Relaxed structures from a DFT study of these cases:
- C on N's site with added H near the interface of Si3N4 on the polar faces of GaN
- C on N's site near the interface of Si3N4 on the polar faces of GaN

They can include metastable forms and reference structures, such as a clean host or a free molecule. Learned potentials proposed many of the starting structures, and made any amorphous part.

A periodic cell (CGa75H22N145Si50), relaxed in r2SCAN:
293
Lattice="11.4786 0 0 -0.4415 11.4701 0 -0.2932 -0.2245 23.9293" pbc="T T T"
H 7.202 10.31 0.015
N 10.156 1.234 0.436
N 0.031 6.627 0.535
N 9.18 4.403 0.681
N 1.683 0.435 0.838
N 6.988 1.965 0.796
N 3.836 2.714 0.838
N 0.76 3.566 0.832
N 6.128 4.979 0.762
N 2.165 8.856 0.819
N 10.533 9.637 0.768
N 4.299 11.092 0.781
N 3.057 5.772 0.853
N 8.295 7.354 0.913
N 5.258 8.076 0.886
N 7.405 10.405 0.999
Ga 8.732 2.5 1.25
Ga 10.127 7.837 1.326
Ga 9.22 10.975 1.295
Ga 0.397 1.68 1.352
Ga 5.689 3.172 1.409
Ga 10.946 4.872 1.413
Ga 4.748 6.26 1.411
Ga 1.784 7.026 1.351
Ga 0.838 10.181 1.37
Ga 6.523 0.276 1.452
Ga 3.37 0.902 1.451
Ga 2.58 4.085 1.462
Ga 7.842 5.559 1.454
Ga 6.992 8.615 1.548
Ga 3.914 9.337 1.486
N 0.348 1.744 3.328
N 8.79 2.506 3.268
N 10.962 4.828 3.329
N 1.692 7.083 3.332
N 10.099 7.841 3.283
N 0.812 10.121 3.348
N 9.205 10.946 3.273
N 6.525 0.198 3.405
N 3.471 0.948 3.401
N 5.649 3.26 3.369
N 2.566 4 3.404
N 7.87 5.546 3.37
N 4.811 6.316 3.38
N 3.908 9.363 3.405
N 6.996 8.615 3.45
Ga 10.511 9.646 3.927
Ga 1.675 0.456 3.964
Ga 10.084 1.237 3.984
Ga 7.008 1.997 3.961
Ga 3.897 2.735 4.026
Ga 0.797 3.511 3.995
Ga 9.206 4.27 3.981
Ga 6.1 5.03 4.019
Ga 3.021 5.804 3.981
Ga -0.056 6.6 3.999
Ga 8.345 7.333 4.003
Ga 2.121 8.849 3.997
Ga 7.449 10.426 4.002
Ga 5.229 8.081 4.054
Ga 4.337 11.155 4.056
N 1.678 0.458 5.944
N 7.002 1.985 5.933
N 9.212 4.278 5.931
N 3.021 5.8 5.945
N -0.064 6.575 5.928
N 8.331 7.341 5.927
N 10.492 9.655 5.873
N 10.086 1.228 5.952
N 3.898 2.74 5.979
N 0.806 3.507 5.952
N 6.112 5.03 5.96
N 5.222 8.093 5.989
N 2.123 8.861 5.95
N 7.446 10.414 5.957
N 4.331 11.155 6.005
Ga 0.758 10.127 6.476
Ga 6.553 0.206 6.599
Ga 3.437 0.97 6.615
Ga 0.371 1.733 6.617
Ga 8.758 2.5 6.586
Ga 5.672 3.245 6.592
Ga 2.572 4.022 6.599
Ga 10.977 4.797 6.591
Ga 7.884 5.563 6.566
Ga 4.783 6.295 6.6
Ga 1.698 7.07 6.59
Ga 10.098 7.877 6.61
Ga 7.009 8.616 6.579
Ga 3.89 9.357 6.608
Ga 9.208 10.915 6.601
H 1.93 10.554 8.207
N 8.75 2.514 8.54
N 5.665 3.236 8.545
N 10.999 4.776 8.544
N 7.871 5.568 8.502
N 4.797 6.283 8.549
N 1.744 7.038 8.535
C 10.146 7.931 8.548
N 6.982 8.634 8.522
N 1.008 10.203 8.507
N 6.542 0.197 8.564
N 3.43 0.96 8.589
N 0.374 1.746 8.601
N 2.582 4.001 8.561
N 3.881 9.348 8.559
N 9.222 10.955 8.569
Ga 9.206 4.321 9.128
Ga -0.064 6.607 9.147
Ga 8.367 7.369 9.121
Ga 5.244 8.077 9.142
Ga 10.07 1.259 9.207
Ga 6.992 1.983 9.19
Ga 3.909 2.75 9.22
Ga 0.829 3.535 9.248
Ga 6.139 5.018 9.159
Ga 3.034 5.773 9.204
Ga 7.441 10.397 9.184
Ga 4.322 11.135 9.191
Ga 2.169 8.743 9.273
Ga 10.438 9.654 9.328
Ga 1.679 0.569 9.377
N 10.061 1.253 11.148
N 9.2 4.344 11.057
N 6.144 4.98 11.114
N -0.037 6.617 11.086
N 8.334 7.374 11.056
N 5.244 8.047 11.082
N 4.274 11.091 11.125
N 6.992 1.96 11.159
N 3.898 2.75 11.178
N 3.016 5.792 11.152
N 2.145 8.819 11.204
N 7.435 10.397 11.158
N 1.712 0.44 11.311
N 0.831 3.522 11.253
N 10.564 9.764 11.337
Ga 6.481 0.155 11.719
Ga 8.767 2.575 11.704
Ga 10.961 4.865 11.667
Ga 7.872 5.626 11.725
Ga 4.805 6.249 11.711
Ga 10.098 7.885 11.721
Ga 7.001 8.586 11.709
Ga 5.671 3.218 11.78
Ga 1.681 7.025 11.844
Ga 3.938 9.279 11.768
Ga 3.501 0.966 11.888
Ga 0.333 1.728 11.891
Ga 2.608 4.047 11.933
Ga 9.123 11.013 11.889
Ga 0.929 10.097 12.034
H 0.184 1.52 13.422
H 3.757 1.116 13.465
N 6.107 -0.005 13.551
N 8.941 2.952 13.559
N 10.791 5.196 13.601
N 8.08 5.777 13.646
N 5.016 6.1 13.608
N 10.003 7.821 13.628
N 6.984 8.288 13.603
N 2.955 4.271 13.805
N 1.408 7.117 13.76
N 4.062 8.678 13.754
N 9.029 -0.01 13.939
N 5.583 3.13 13.871
H -0.018 4.532 14.021
N 1.571 9.808 13.966
H 6.555 3.38 14.089
Si 9.147 4.573 14.094
H 4.266 9.614 14.14
Si 8.405 7.422 14.15
Si 5.501 7.607 14.203
Si -0.219 6.835 14.271
Si 4.561 4.646 14.362
H 0.45 2.656 14.462
Si 2.388 8.328 14.494
H 9.327 10.963 14.489
Si 5.605 1.325 14.584
Si 6.962 11.166 14.623
Si 8.836 1.712 14.717
N 0.555 3.395 15.162
N 7.259 1.366 15.287
Si 2.178 3.901 15.274
Si 0.897 10.592 15.259
N 1.524 0.799 15.506
N 10.672 10.639 15.681
N 9.201 4.32 15.761
N 4.659 0.45 15.907
N 10.1 1.831 15.912
N 3.371 2.731 15.852
N 5.697 7.642 15.914
N 8.474 7.859 15.859
N 6.591 10.167 15.932
N -0.386 6.785 16.021
N 4.713 4.826 16.092
Si 10.615 3.455 16.181
N 2.808 8.036 16.18
Si -0.1 0.8 16.285
Si 3.023 1.169 16.282
H 9.045 5.11 16.373
N 1.957 5.251 16.402
Si 7.042 8.581 16.446
Si 9.807 7.58 16.902
Si 4.38 7.921 16.91
N 1.292 10.022 16.9
Si 5.275 10.858 16.924
Si 4.541 3.334 16.985
H 6.427 2.054 17.069
Si 3.452 5.387 17.208
Si 0.504 5.748 17.157
Si -0.362 10.192 17.304
N 4.252 9.572 17.537
N 11.077 4.204 17.619
Si 2.514 9.162 17.609
N 5.698 2.353 17.723
H 6.813 6.038 17.84
N 2.594 1.343 17.929
N 10.306 8.91 17.945
N -0.141 0.311 18.007
N 9.399 6.429 18.092
N 4.069 6.69 18.107
N 6.858 0.114 18.177
N 3.499 3.994 18.201
N 7.09 8.76 18.158
H 2.049 0.602 18.343
N 0.608 6.742 18.593
H 8.742 2.133 18.658
Si 7.928 5.984 18.798
Si 2.672 2.723 18.937
Si 7.375 10.353 18.885
N 9.644 2.199 19.122
Si 10.063 3.88 19.056
Si 5.917 1.267 19.155
N 8.356 4.418 19.339
N 2.11 8.844 19.341
Si 10.364 0.679 19.422
Si 10.569 6.505 19.376
N 8.982 10.665 19.507
Si 10.113 9.29 19.649
Si 6.505 8.118 19.724
Si 4.28 6.269 19.831
Si 1.608 7.261 19.946
N 4.979 -0.073 19.954
N 1.298 3.02 19.964
N 3.813 2.293 20.122
N 10.93 4.971 20.079
N 5.43 4.894 20.169
N 2.568 5.853 20.275
N 7.5 6.853 20.251
N 9.902 7.764 20.321
N 4.897 7.917 20.278
N 6.642 9.748 20.321
N 6.402 2.466 20.372
Si 7.116 4.03 20.439
N 2.144 0.312 20.51
Si 1.127 4.646 20.613
N -0.026 9.883 20.604
Si 1.72 10.058 20.589
Si 3.777 0.734 20.798
Si 4.896 3.361 20.757
Si 4.783 9.73 20.807
N 10.99 0.93 21.136
Si 1.131 1.591 21.055
H -0.385 10.697 21.118
Si 8.696 7.366 21.473
H 0.168 8.228 21.525
N 0.707 7.363 21.564
N 3.139 9.871 21.681
Si 7.264 10.091 21.919
N 8.363 0.283 22.143
N 7.362 4.297 22.176
N 0.777 4.824 22.321
N 8.209 8.742 22.321
N 4.515 3.633 22.414
N 9.547 6.021 22.361
N 5.532 10.143 22.408
H 7.563 0.821 22.496
N 4.079 0.935 22.474
Si 9.802 1.258 22.497
N 1.676 2.296 22.537
N 10.121 3.032 22.515
H 5.495 6.117 22.563
Si -0.162 6.232 22.647
Si 8.968 4.392 22.836
Si 5.785 4.719 22.943
Si 3.427 2.402 23.047
Si 0.381 3.348 23.041
Si 4.052 10.824 22.962
H 1.935 8.631 23.727
H 10.169 9.398 23.675
H 7.94 7.281 23.832
H 5 7.904 23.795

A periodic cell (CGa75H22N145Si50), relaxed in r2SCAN:
293
Lattice="11.4786 0 0 -0.4415 11.4701 0 -0.2932 -0.2245 23.9293" pbc="T T T"
H 7.21 10.326 0.016
N 10.153 1.243 0.44
N 0.028 6.638 0.544
N 9.178 4.415 0.684
N 1.68 0.442 0.829
N 6.982 1.98 0.786
N 3.831 2.723 0.841
N 0.756 3.575 0.836
N 6.125 4.992 0.764
N 2.16 8.866 0.825
N 10.531 9.647 0.774
N 4.293 11.1 0.784
N 3.05 5.786 0.859
N 8.297 7.364 0.916
N 5.25 8.087 0.884
N 7.403 10.417 1.003
Ga 8.726 2.515 1.243
Ga 10.127 7.851 1.34
Ga 9.22 10.983 1.302
Ga 6.516 0.291 1.44
Ga 0.399 1.688 1.352
Ga 5.684 3.184 1.409
Ga 10.944 4.884 1.419
Ga 4.743 6.271 1.413
Ga 1.779 7.04 1.365
Ga 0.835 10.193 1.377
Ga 3.362 0.912 1.455
Ga 2.576 4.097 1.465
Ga 7.839 5.572 1.457
Ga 6.987 8.621 1.538
Ga 3.907 9.347 1.494
N 0.354 1.757 3.327
N 8.78 2.531 3.256
N 10.96 4.846 3.336
N 1.688 7.104 3.347
N 10.099 7.863 3.299
N 0.811 10.138 3.35
N 9.203 10.959 3.282
N 6.511 0.22 3.389
N 3.46 0.964 3.405
N 5.645 3.277 3.368
N 2.563 4.017 3.407
N 7.867 5.567 3.374
N 4.806 6.329 3.382
N 6.988 8.62 3.44
N 3.898 9.376 3.413
Ga 1.67 0.461 3.988
Ga 10.082 1.27 3.955
Ga 7.002 2.014 3.955
Ga 3.892 2.749 4.028
Ga 0.796 3.526 3.997
Ga 9.202 4.29 3.982
Ga 6.097 5.047 4.021
Ga 3.016 5.821 3.986
Ga -0.059 6.618 4.012
Ga 8.345 7.354 4.01
Ga 2.109 8.874 4.025
Ga 10.523 9.666 3.953
Ga 7.425 10.437 3.967
Ga 5.221 8.094 4.054
Ga 4.328 11.172 4.051
N 10.084 1.281 5.914
N 6.999 2.004 5.928
N 9.207 4.303 5.934
N 3.016 5.818 5.95
N -0.07 6.601 5.945
N 8.338 7.369 5.941
N 10.509 9.702 5.906
N 7.404 10.426 5.913
N 1.676 0.469 5.965
N 3.896 2.757 5.979
N 0.804 3.526 5.953
N 6.113 5.05 5.962
N 5.216 8.107 5.987
N 2.112 8.891 5.979
N 4.322 11.174 5.995
Ga 9.161 10.976 6.459
Ga 6.535 0.228 6.586
Ga 3.433 0.982 6.623
Ga 0.372 1.748 6.614
Ga 8.752 2.526 6.581
Ga 5.668 3.264 6.592
Ga 2.571 4.038 6.601
Ga 10.976 4.815 6.589
Ga 7.883 5.588 6.572
Ga 4.778 6.311 6.601
Ga 1.699 7.094 6.602
Ga 10.106 7.921 6.624
Ga 6.999 8.633 6.573
Ga 3.886 9.381 6.606
Ga 0.785 10.165 6.628
N 9.027 11.027 8.431
N 8.76 2.503 8.538
N 5.667 3.25 8.544
N 11.001 4.773 8.545
N 7.873 5.577 8.511
N 1.743 7.08 8.548
N 6.974 8.635 8.521
N 3.916 9.367 8.549
H 9.494 10.117 8.482
N 6.501 0.225 8.552
N 3.442 0.989 8.581
N 0.389 1.718 8.595
N 2.577 4.018 8.563
N 4.791 6.288 8.55
C 10.121 7.957 8.577
N 0.89 10.178 8.619
Ga 9.205 4.319 9.129
Ga -0.058 6.592 9.142
Ga 8.358 7.38 9.145
Ga 5.238 8.075 9.144
Ga 10.095 1.248 9.192
Ga 6.989 1.994 9.186
Ga 3.905 2.764 9.22
Ga 0.835 3.512 9.243
Ga 6.136 5.027 9.16
Ga 3.022 5.794 9.207
Ga 2.201 8.838 9.227
Ga 7.335 10.404 9.187
Ga 4.296 11.158 9.18
Ga 1.724 0.468 9.309
Ga 10.893 9.426 9.536
N 10.07 1.225 11.126
N 9.204 4.336 11.058
N 6.144 4.981 11.115
N -0.041 6.615 11.088
N 8.333 7.367 11.076
N 5.249 8.044 11.085
N 4.282 11.093 11.119
N 6.999 1.958 11.157
N 3.905 2.758 11.178
N 0.834 3.513 11.247
N 3.014 5.795 11.155
N 2.154 8.83 11.196
N 7.436 10.389 11.151
N 1.733 0.429 11.296
N 10.606 9.73 11.433
Ga 6.482 0.156 11.721
Ga 8.78 2.559 11.696
Ga 10.969 4.853 11.667
Ga 7.87 5.613 11.731
Ga 4.803 6.247 11.714
Ga 6.999 8.58 11.721
Ga 5.676 3.219 11.782
Ga 1.685 7.04 11.836
Ga 10.085 7.85 11.773
Ga 3.945 9.28 11.764
Ga 3.508 0.973 11.875
Ga 0.355 1.704 11.866
Ga 2.608 4.048 11.932
Ga 9.132 10.993 11.875
Ga 0.984 10.114 12.091
H 0.18 1.508 13.399
N 6.107 -0.025 13.55
H 3.801 1.127 13.459
N 8.955 2.937 13.551
N 10.798 5.185 13.603
N 5.016 6.095 13.611
N 6.987 8.276 13.613
N 8.08 5.759 13.651
N 9.998 7.799 13.662
N 2.953 4.266 13.807
N 1.407 7.122 13.76
N 4.067 8.67 13.759
N 9.031 -0.024 13.932
N 5.585 3.126 13.871
H -0.013 4.518 14.02
N 1.598 9.811 13.992
H 6.555 3.376 14.097
Si 9.153 4.558 14.092
H 4.27 9.607 14.142
Si 8.399 7.402 14.169
Si 5.5 7.6 14.21
Si -0.211 6.82 14.286
Si 4.56 4.639 14.363
H 0.452 2.644 14.466
Si 2.398 8.32 14.504
H 9.33 10.95 14.481
Si 5.595 1.313 14.572
Si 6.963 11.156 14.622
Si 8.838 1.701 14.712
N 0.556 3.384 15.165
N 7.259 1.357 15.275
Si 2.179 3.894 15.277
Si 0.905 10.588 15.276
N 1.525 0.796 15.513
N 10.678 10.629 15.687
N 9.203 4.307 15.759
N 4.659 0.443 15.909
N 10.098 1.82 15.912
N 3.373 2.727 15.854
N 5.696 7.636 15.92
N 8.469 7.843 15.874
N 6.593 10.162 15.936
N -0.383 6.774 16.032
N 4.713 4.823 16.094
Si 10.615 3.444 16.185
N 2.809 8.028 16.189
Si -0.101 0.792 16.288
Si 3.025 1.166 16.287
H 9.039 5.097 16.368
N 1.956 5.243 16.407
Si 7.041 8.576 16.454
Si 9.808 7.572 16.911
Si 4.381 7.916 16.918
N 1.294 10.019 16.915
Si 5.276 10.854 16.927
Si 4.542 3.331 16.987
H 6.426 2.048 17.069
Si 3.452 5.384 17.21
Si 0.504 5.737 17.168
Si -0.361 10.186 17.312
N 4.253 9.567 17.543
N 11.075 4.196 17.623
Si 2.517 9.157 17.619
N 5.699 2.349 17.724
H 6.814 6.037 17.846
N 2.595 1.341 17.934
N -0.144 0.306 18.011
N 10.305 8.905 17.951
N 9.4 6.423 18.101
N 4.069 6.685 18.114
N 6.857 0.111 18.18
N 3.5 3.991 18.203
N 7.087 8.758 18.165
H 2.051 0.6 18.348
N 0.609 6.735 18.601
H 8.74 2.128 18.657
Si 7.928 5.981 18.805
Si 2.672 2.722 18.941
Si 7.373 10.351 18.89
N 9.641 2.195 19.125
Si 10.061 3.876 19.061
Si 5.916 1.265 19.158
N 8.355 4.415 19.344
N 2.111 8.84 19.349
Si 10.362 0.676 19.426
Si 10.569 6.501 19.384
N 8.98 10.662 19.511
Si 6.503 8.117 19.731
Si 10.111 9.287 19.654
Si 4.28 6.266 19.837
N 4.976 -0.073 19.958
N 1.298 3.02 19.967
Si 1.608 7.258 19.954
N 3.813 2.293 20.125
N 10.928 4.966 20.085
N 5.43 4.892 20.172
N 2.569 5.85 20.283
N 7.5 6.853 20.257
N 9.902 7.762 20.327
N 4.895 7.915 20.285
N 6.639 9.748 20.326
N 6.4 2.464 20.376
Si 7.115 4.028 20.444
N 2.141 0.313 20.514
Si 1.126 4.645 20.619
N -0.028 9.883 20.607
Si 1.718 10.058 20.594
Si 3.775 0.734 20.802
Si 4.895 3.36 20.761
Si 4.781 9.731 20.813
N 10.987 0.931 21.14
Si 1.129 1.592 21.059
H -0.387 10.698 21.121
Si 8.695 7.368 21.478
H 0.168 8.229 21.529
N 0.707 7.364 21.57
N 3.137 9.873 21.686
Si 7.261 10.093 21.924
N 8.361 0.285 22.146
N 7.361 4.3 22.179
N 0.774 4.829 22.327
N 8.207 8.745 22.324
N 4.513 3.636 22.417
N 9.547 6.024 22.366
N 5.529 10.147 22.412
H 7.559 0.826 22.494
N 4.075 0.939 22.477
Si 9.799 1.261 22.501
N 1.672 2.3 22.54
N 10.117 3.036 22.518
H 5.492 6.122 22.56
Si -0.162 6.237 22.655
Si 8.966 4.397 22.839
Si 5.782 4.725 22.944
Si 3.424 2.407 23.05
Si 0.377 3.353 23.045
Si 4.047 10.828 22.965
H 1.929 8.638 23.733
H 10.167 9.405 23.682
H 7.952 7.29 23.834
H 4.985 7.915 23.794

A periodic cell (CGa75H22N145Si50), relaxed in HSE06:
293
Lattice="11.4786 0 0 -0.4415 11.4701 0 -0.2932 -0.2245 23.9293" pbc="T T T"
H 7.222 10.32 0.015
N 10.157 1.232 0.441
N 0.025 6.628 0.535
N 9.18 4.402 0.677
N 6.989 1.965 0.815
N 3.835 2.713 0.835
N 0.759 3.563 0.83
N 6.124 4.979 0.757
N 2.158 8.857 0.831
N 10.531 9.636 0.785
N 4.299 11.087 0.776
N 1.68 0.432 0.856
N 3.049 5.774 0.879
N 8.296 7.356 0.921
N 5.252 8.078 0.891
N 7.408 10.407 1.001
Ga 8.734 2.498 1.251
Ga 10.127 7.839 1.341
Ga 9.222 10.973 1.31
Ga 0.398 1.68 1.359
Ga 5.685 3.173 1.407
Ga 10.947 4.87 1.407
Ga 7.839 5.557 1.444
Ga 4.746 6.26 1.413
Ga 1.776 7.029 1.362
Ga 0.834 10.182 1.389
Ga 6.522 0.272 1.453
Ga 3.37 0.901 1.452
Ga 2.577 4.081 1.464
Ga 6.986 8.619 1.544
Ga 3.906 9.338 1.493
N 0.348 1.739 3.337
N 8.792 2.502 3.27
N 10.961 4.824 3.326
N 1.686 7.09 3.347
N 10.094 7.842 3.305
N 9.209 10.94 3.289
N 6.524 0.195 3.404
N 3.468 0.946 3.404
N 5.646 3.258 3.367
N 2.563 3.999 3.407
N 7.865 5.538 3.362
N 4.808 6.315 3.384
N 6.985 8.618 3.447
N 3.896 9.364 3.413
N 0.806 10.121 3.361
Ga 1.675 0.449 3.985
Ga 10.085 1.235 3.993
Ga 7.006 1.996 3.956
Ga 3.894 2.732 4.028
Ga 0.797 3.506 3.997
Ga 9.206 4.266 3.976
Ga 6.093 5.026 4.016
Ga 3.016 5.804 3.979
Ga -0.056 6.591 3.998
Ga 8.323 7.328 3.976
Ga 2.109 8.859 4.026
Ga 10.519 9.65 3.963
Ga 7.449 10.427 4.004
Ga 5.216 8.084 4.053
Ga 4.335 11.155 4.058
N 7.003 1.986 5.929
N 9.211 4.273 5.929
N 3.012 5.804 5.946
N -0.078 6.567 5.939
N 8.281 7.327 5.909
N 10.509 9.637 5.918
N 1.681 0.453 5.961
N 10.089 1.219 5.958
N 3.897 2.739 5.978
N 0.806 3.505 5.953
N 6.103 5.027 5.957
N 5.208 8.097 5.988
N 2.111 8.872 5.978
N 7.45 10.414 5.957
N 4.336 11.156 6.002
Ga 10.03 7.834 6.492
Ga 6.554 0.208 6.599
Ga 3.441 0.963 6.623
Ga 0.376 1.729 6.627
Ga 8.759 2.491 6.585
Ga 5.668 3.24 6.591
Ga 2.574 4.021 6.601
Ga 10.978 4.781 6.596
Ga 7.871 5.541 6.557
Ga 4.776 6.298 6.597
Ga 1.697 7.077 6.6
Ga 6.982 8.63 6.568
Ga 3.878 9.369 6.617
Ga 0.79 10.154 6.623
Ga 9.213 10.905 6.619
H 11.046 8.411 8.035
N 8.757 2.514 8.538
N 5.678 3.246 8.543
N 11.012 4.754 8.548
N 7.898 5.586 8.494
N 4.804 6.29 8.544
N 1.738 7.074 8.546
N 6.992 8.643 8.512
N 6.547 0.201 8.561
N 3.457 0.973 8.579
N 0.397 1.722 8.601
N 2.589 4.017 8.56
C 10.208 7.932 8.554
N 3.887 9.357 8.557
N 0.811 10.164 8.611
N 9.207 10.947 8.583
Ga 9.217 4.312 9.129
Ga 8.354 7.391 9.087
Ga 5.236 8.085 9.14
Ga 10.085 1.256 9.201
Ga 6.997 1.985 9.188
Ga 3.912 2.755 9.217
Ga 0.851 3.499 9.247
Ga 6.147 5.027 9.154
Ga 3.034 5.797 9.203
Ga -0.022 6.541 9.187
Ga 2.126 8.856 9.233
Ga 7.444 10.411 9.192
Ga 4.322 11.141 9.178
Ga 1.723 0.449 9.287
Ga 10.525 9.774 9.402
N 8.37 7.386 11.014
N 10.07 1.251 11.144
N 9.215 4.343 11.055
N 6.163 4.988 11.106
N -0.031 6.611 11.103
N 5.26 8.047 11.078
N 4.289 11.09 11.116
N 7.002 1.964 11.157
N 3.912 2.76 11.173
N 0.846 3.52 11.245
N 3.026 5.8 11.151
N 2.151 8.831 11.192
N 7.441 10.399 11.165
N 1.734 0.429 11.272
N 10.561 9.772 11.393
Ga 6.484 0.159 11.718
Ga 8.78 2.571 11.701
Ga 10.977 4.851 11.677
Ga 7.894 5.633 11.706
Ga 4.817 6.249 11.708
Ga 10.114 7.894 11.733
Ga 7.016 8.585 11.699
Ga 3.941 9.277 11.749
Ga 5.681 3.223 11.775
Ga 1.698 7.045 11.836
Ga 3.507 0.967 11.862
Ga 0.364 1.708 11.855
Ga 2.619 4.051 11.926
Ga 9.123 11.022 11.909
Ga 0.95 10.112 12.037
H 3.777 1.124 13.45
H 0.216 1.511 13.398
N 6.115 0.01 13.553
N 8.948 2.951 13.555
N 10.805 5.188 13.605
N 8.096 5.772 13.626
N 5.027 6.089 13.605
N 10.004 7.807 13.632
N 6.992 8.269 13.591
N 4.067 8.669 13.746
N 2.955 4.275 13.805
N 1.409 7.128 13.756
N 9.03 0.002 13.95
N 5.583 3.129 13.873
H -0.012 4.525 14.034
N 1.583 9.814 13.974
H 6.552 3.381 14.097
Si 9.16 4.571 14.084
H 4.276 9.603 14.128
Si 8.41 7.41 14.15
Si 5.505 7.599 14.194
Si -0.212 6.829 14.27
Si 4.559 4.64 14.363
H 0.463 2.648 14.472
Si 2.393 8.334 14.491
H 9.327 10.978 14.501
Si 5.604 1.335 14.581
Si 6.962 11.184 14.629
Si 8.841 1.721 14.722
N 0.564 3.39 15.167
N 7.261 1.376 15.291
Si 2.184 3.907 15.276
Si 0.907 10.593 15.265
N 1.53 0.8 15.515
N 10.682 10.643 15.682
N 3.375 2.737 15.849
N 9.209 4.318 15.75
N 4.663 0.461 15.905
N 10.108 1.833 15.912
N 5.7 7.644 15.905
N 8.473 7.853 15.858
N 6.594 10.172 15.929
N -0.387 6.78 16.019
N 4.706 4.827 16.094
Si 10.621 3.456 16.177
N 2.813 8.037 16.179
Si -0.091 0.801 16.285
Si 3.03 1.175 16.283
H 9.05 5.104 16.366
N 1.953 5.25 16.408
Si 7.043 8.584 16.438
Si 9.809 7.577 16.9
Si 4.386 7.925 16.904
N 1.294 10.022 16.902
Si 5.277 10.863 16.92
Si 4.537 3.337 16.987
H 6.414 2.043 17.066
Si 3.448 5.391 17.207
Si 0.495 5.746 17.158
Si -0.358 10.194 17.303
N 4.253 9.574 17.526
N 11.072 4.21 17.617
Si 2.519 9.159 17.603
N 5.689 2.348 17.72
H 6.814 6.047 17.842
N 2.595 1.353 17.927
N 10.306 8.909 17.938
N -0.139 0.31 18.006
N 9.404 6.427 18.092
N 4.07 6.694 18.104
N 6.848 0.116 18.176
N 3.503 3.999 18.206
N 7.087 8.765 18.152
H 2.048 0.612 18.338
N 0.606 6.743 18.59
H 8.74 2.14 18.686
Si 7.933 5.988 18.798
Si 2.68 2.725 18.94
Si 7.37 10.357 18.878
N 9.655 2.205 19.121
Si 10.065 3.887 19.053
Si 5.903 1.273 19.153
N 8.359 4.424 19.341
N 2.116 8.841 19.335
Si 10.369 0.681 19.42
Si 10.571 6.509 19.377
N 8.981 10.669 19.497
Si 10.111 9.293 19.637
Si 6.505 8.121 19.716
Si 4.28 6.273 19.824
Si 1.606 7.261 19.938
N 4.982 -0.074 19.954
N 1.308 3.027 19.968
N 3.824 2.284 20.117
N 10.935 4.974 20.077
N 5.429 4.898 20.178
N 7.5 6.855 20.247
N 2.568 5.857 20.271
N 9.898 7.77 20.318
N 4.899 7.921 20.27
N 6.643 9.749 20.315
N 6.402 2.476 20.363
Si 7.112 4.043 20.436
N 2.143 0.315 20.503
Si 1.13 4.654 20.612
N -0.022 9.885 20.585
Si 1.723 10.058 20.574
Si 3.777 0.724 20.799
Si 4.9 3.357 20.756
Si 4.786 9.736 20.8
N 10.995 0.93 21.137
Si 1.135 1.596 21.051
H -0.379 10.698 21.101
N 0.697 7.357 21.548
Si 8.693 7.367 21.467
H 0.152 8.217 21.498
N 3.144 9.884 21.667
Si 7.266 10.086 21.913
N 8.373 0.273 22.149
N 7.362 4.298 22.173
N 0.774 4.824 22.32
N 8.201 8.735 22.32
N 4.516 3.626 22.412
N 9.544 6.02 22.357
N 5.534 10.144 22.399
H 7.57 0.816 22.48
N 4.075 0.933 22.474
Si 9.809 1.253 22.503
N 1.676 2.297 22.535
N 10.122 3.027 22.52
H 5.487 6.113 22.559
Si -0.169 6.228 22.64
Si 8.969 4.39 22.833
Si 5.783 4.716 22.935
Si 3.426 2.4 23.044
Si 0.379 3.346 23.038
Si 4.055 10.824 22.955
H 1.922 8.635 23.741
H 10.169 9.396 23.695
H 7.954 7.29 23.841
H 4.99 7.905 23.803
